Simulation summary

formula & symmetry & system & functional & remark & result \\
\hline
PbCdSe$_2$ & R$\bar{3}$m, #166 & +1% uniaxial strain along [0001] & DFT-r2SCAN & - & softest optical mode frequency at q = 0 (negative if unstable) 53.89 cm⁻¹ \\
YInSc$_2$Te$_2$ & P4mm, #99 & - & TM & - & density of electronic states g(E) within roughly 0.4 eV on either side of the Fermi level 0.876 states/eV per atom \\
LaSb$_2$O$_4$Br & P4/mmm, #123 & - & DFT-PBEsol & - & electron effective mass m* 0.24 m_0 \\
TlAsF$_4$ & C2, #5 & - & DFT-r2SCAN & - & V/N 18.7 A^3/atom \\
Sr$_2$Ca$_2$Pb$_2$P$_2$BiSb & Cm, #8 & - & DFT-PBEsol & - & incompressibility 34 GPa \\
NbHf5C6 & P-3m1 & - & DFT-HSE06 & - & formation energy per atom -1.01 eV/atom \\
Ba$_2$CdIn & Immm, #71 & - & HISS & - & calculated bandgap energy 0.00 eV \\
HfZr$_2$S$_2$Se$_4$ & P3m1, #156 & +0.75% biaxial strain in the (0001) plane & rev-vdW-DF2 & - & V/N 24.4 A^3/atom \\
BaSi$_2$ & P6/mmm, #191 & +1% uniaxial strain along [11-20], other dimensions held & DFT-r2SCAN & - & mean nearest-neighbor separation 2.756 Å; minimum first-shell distance around Si 2.389 Å; first-shell Si bond distance (max.) 2.390 Å \\
ordered MgS$_{0.25}$Te$_{0.75}$ & Amm2, #38 & - & PET-OMat-S (machine-learned potential) & - & incompressibility 37 GPa \\
Mg$_2$Zn$_3$CdS$_2$Se$_4$ & P1, #1 & - & DFT-PBEsol & - & polycrystalline longitudinal sound velocity 4.479 km s⁻¹; S-wave velocity of the polycrystalline material 2.196 km s⁻¹; Debye temperature Θ$_D$ from the average sound velocity 256.9 K \\
ordered Mo$_{0.8}$W$_{0.2}$ & P$\bar{1}$, #2 & - & DFT-r2SCAN & - & V/N 15.7 A^3/atom \\
Ni$_3$PdTl$_8$ & Pm$\bar{3}$m, #221 & - & DFT-HSE06 & - & softest optical mode frequency at q = 0 (negative if unstable) 30.78 cm⁻¹ \\
TaMoAu$_2$ & Cmmm, #65 & - & PET-OMAD-S (machine-learned potential) & without LO-TO splitting & highest phonon wavenumber at q = 0 (without LO–TO splitting) 186 cm⁻¹ \\
NbMoSeTe$_3$ & P3m1, #156 & -1.5% biaxial strain in the (0001) plane & DFT (LDA) & - & density of electronic states g(E) within roughly 0.2 eV on either side of the Fermi level 0.574 states/eV per atom; largest single-site spin moment (m$_{max}$) 0.000 μB \\
V$_2$W & C2/m, #12 & - & vdW-DF3-opt2 & - & V/N 14.0 A^3/atom \\